Computed values

When a Zn atom (bonded to 5 O; 3.38 Å from the defect) at interstitial H (charge -1; as H on metal; nearest metals Ga at 1.7 Å, Zn at 1.7 Å, Zn at 2.8 Å, Ga at 3.1 Å and Zn at 3.2 Å) in InGaZnO4 in the amorphous state is calculated with r2SCAN meta-GGA (remark: not checked against measurements; a learned potential made the glass; usually not the lowest form at this charge; without the cell's charged background, about 0.2 eV higher per unit of positive charge; with the core hole its sign may differ), the Zn 1s binding energy shift in the initial-state approximation, relative to the Zn mean in the pristine film is -0.43 eV and the initial-state Zn 1s core-level binding energy shift relative to the same atom in the defect-free structure is 0.02 eV.
When In-N cleavage by HF(aq) in a model of InN in alkali (cluster: [In(OH)3-NH2]⁻) (3 additional explicit H₂O, etchant at 1 mol L⁻¹, path starting with binding of the new group at the metal center) is calculated with ωB97M-V/SMD//B3LYP-D4 (remark: this method missed its lab check; the metal has fewer neighbors than in many solids, so may react far more easily than its film; the metal may hold too few waters; ωB97M-V's barriers on metals are below measured ones), the gas-phase electronic energy component of the Gibbs free energy of activation at 25 °C is 42.8 kJ/mol, the solvation contribution to the Gibbs free energy of activation (implicit solvent, 25 °C) is 5.7 kJ/mol, the ΔZPVE term in ΔG‡ (25 °C) is -4.8 kJ/mol, the thermal enthalpy component of the free energy barrier at 25 °C is 1.1 kJ/mol and the entropy correction (-TΔS) to the Gibbs activation energy at 25 °C is -5.1 kJ/mol.
We ran r2SCAN meta-GGA on a Ga atom (bonded to 5 O at 1.83 to 2.19 Å) in amorphous In-Ga oxide (In:Ga = 1:2) (defect-free, quenched sample 1) (remark: such values missed their lab check; a learned potential made the glass) and found that its C_Q(⁷¹Ga) is 13.8 MHz and its quadrupolar asymmetry is 0.46.
We ran transition-state theory on ωB97M-V//r2SCAN+rVV10 on isopropoxodimethylaluminium adsorbed on a full inhibitor layer of bis(dimethylamino)dimethylsilane (bound by SiMe2(NMe2)2 + H* → SiC4H12N* + C2H7N; 1.8 per nm²), less one molecule per cell, on amorphous Al2O3 with 7.2 OH per nm² (1.11 nm² cell, gas at 10 Pa) (remark: not checked against measurements; one patch of a glass that a learned potential made; the slab has a lower form; with estimated vibrations) and found that its lg θeq for molecular adsorption at 250 °C, with no reactions considered is 0.0.
We ran r2SCAN meta-GGA on an O atom (bonded to 2 In and 1 Ga; 2.58 Å from the defect) at interstitial H (charge -1; as H on metal; nearest metals Ga at 1.8 Å, In at 2.1 Å, Zn at 2.6 Å, Zn at 2.7 Å and In at 3.0 Å) in amorphous InGaZnO_x (In/Ga/Zn molar ratio 2/1/1) (remark: such values missed their lab check; a learned potential made the glass; usually not the lowest form at this charge) and found that its C_Q (e²qQ/h) of ¹⁷O is 4.24 MHz and its quadrupolar asymmetry is 0.51.
We ran B2GP-PLYP-D3(BJ)//ωB97X-D3(BJ) on the process e⁻ + BCl(OH)2 → BCl(OH) + OH⁻ (dissociative attachment, gas phase) (remark: not checked against measurements) and found that its thermochemical onset at 0 K is 4.49 eV.
When the gas-phase dissociative ionization e⁻ + GaCl2(OMe) → GaCl2 + OCH3⁺ (rearranged) + 2 e⁻ is calculated with CCSD(T)//ωB97X-D3(BJ) (remark: not checked against measurements), the thermochemical onset at 0 K is 10.95 eV.
When SiH3F/NbSi2(10-12) (Si-terminated) is calculated with rev-vdW-DF2 (remark: some starts fell apart, so it may be short-lived), the shortest silicon-silicon bond from adsorbate to surface is 2.64 Å, the nearest-neighbour Si_ads–Nb_surf distance is 2.72 Å, the nearest-neighbour H_ads–Nb_surf distance is 1.90 Å, the F–Si bond distance in the adsorbate is 1.63 Å and the longest Si-H bond length in the adsorbate is 1.68 Å.
We ran r2SCAN+rVV10 on layered hexagonal phase of AlN containing magnesium at 25% and tantalum at 12.5% of the cation sites, constrained to stay flat (in-plane lattice fixed to that of wurtzite (0001) at +2% biaxial strain, one Al30Mg12Ta6N48 special quasirandom structure) (remark: not checked against measurements) and found that its ΔE vs. wurtzite film is 102.6 meV per formula unit.
We ran ωB97M-V//ωB97X-D3(BJ) on gaseous C9H13 (SMILES C[CH]C1=CC=C(C)CC1) (remark: not checked against measurements) and found that its adiabatic electron affinity Eea is 0.63 eV.
When the gas-phase dissociative electron attachment e⁻ + SiF2(NH2)2 → SiF2(NH2) + NH2⁻ is calculated with ωB97M-V//ωB97X-D3(BJ) (remark: not checked against measurements), the thermochemical onset at 0 K is 4.43 eV.
We ran rev-vdW-DF2 on CICO_ads on ruthenium (0001) (remark: this method missed its lab check; some starts fell apart, so it may be short-lived) and found that its reaction energy of formation from gaseous H2O, CH4, HI and H2 is 5.38 eV.